Simulation summary

[r2SCAN+rVV10] pre-perovskite PbTiO3 (310) in I4/m: surface energy σ = 0.70 J m-2
[r2SCAN+rVV10] LiMgCl3 in P-31m, (0001) surface: surface energy σ = 0.03 J m-2
[r2SCAN] half-Heusler MgCuSb in F-43m, (110) surface: surface energy σ = 0.83 J m-2
[r2SCAN] palladium phosphide (Pd8P) in P4/nmm, (100) surface: surface energy σ = 1.58 J m-2
[r2SCAN+rVV10] AlSbO4 in I41md, (110) surface: surface energy σ = 1.73 J m-2
[PBE] lithium magnesium hafnium germanide (LiMgHf2Ge2) in P-4m2, (110) surface: surface energy σ = 1.20 J m-2
[PBE] LiMgHf2Al2 intermetallic in P-4m2, (001) surface: surface energy σ = 1.09 J m-2
[PBE] MgCu2-type ZrW2 (110): surface energy σ = 2.97 J m-2
[r2SCAN] lithium palladium hydride (Li4Pd3H3) in P4/mmm, (001) surface: surface energy σ = 0.33 J m-2
[r2SCAN+rVV10] RhSbS in P213, (201) surface: surface energy σ = 1.60 J m-2
[PBE] B2 LaMg (110) in Pm-3m: surface energy σ = 0.79 J m-2
[r2SCAN] CaIn intermetallic in Pm-3m, (211) surface: surface energy σ = 0.74 J m-2
[r2SCAN] Rb2Pd2Pt intermetallic in C2/m, (001) surface: surface energy σ = 0.10 J m-2
[r2SCAN+rVV10] La2In intermetallic in P6_3/mmc, (11-20) surface: surface energy σ = 0.90 J m-2
[r2SCAN+rVV10] scandium platinum fluoride (Sc6Pt8F3) in Pm-3m, (100) surface: surface energy σ = 0.20 J m-2
[r2SCAN+rVV10] monoclinic Li3InCl6 (11-1): surface energy σ = 0.27 J m-2
[r2SCAN+rVV10] VOF3 (130) in Cc (remark: may be polar): surface energy σ = 0.25 J m-2
[r2SCAN] AcThB2C2 (11-2) in C2/m: surface energy σ = 0.87 J m-2
[r2SCAN] ZrIr4PtAl2 in P4/mmm, (111) surface: surface energy σ = 2.59 J m-2
[r2SCAN+D4] Sc2HfO4I2 (01-13) in P-3m1: surface energy σ = 0.28 J m-2
[PBE] LaRuPO (001) in P4/nmm: surface energy σ = 1.10 J m-2
[r2SCAN] lanthanum scandium silicide (LaScSi) in I4/mmm, (001) surface: surface energy σ = 0.63 J m-2
[r2SCAN] lithium gallium telluride (LiGa2Te4) in P-3m1, (0001) surface: surface energy σ = 0.03 J m-2
[r2SCAN] tetragonal YOF in P4/nmm, (001) surface: surface energy σ = 1.01 J m-2
[r2SCAN] LiLa2Rh3 in R-3m, (10-11) surface: surface energy σ = 1.03 J m-2
[optB86b-vdW] Cu2GeI4 (10-1) in P2/m: surface energy σ = 0.22 J m-2
[r2SCAN] NaScS2 in R-3m, (10-17) surface: surface energy σ = 0.56 J m-2
[PBE] PdCu5 intermetallic in P-6m2, (10-10) surface: surface energy σ = 1.30 J m-2
[r2SCAN+rVV10] SrInSiH (01-12) in P-3m1 (remark: may be polar): surface energy σ = 0.85 J m-2
[r2SCAN+rVV10] strontium aluminum silicide (SrAlSi) in P-6m2, (0001) surface: surface energy σ = 1.02 J m-2
[r2SCAN+rVV10] titanium cadmium carbide (Ti2CdC) in P6_3/mmc, (0001) surface: surface energy σ = 1.81 J m-2
[r2SCAN] ScRuH in Pmma, (111) surface: surface energy σ = 1.96 J m-2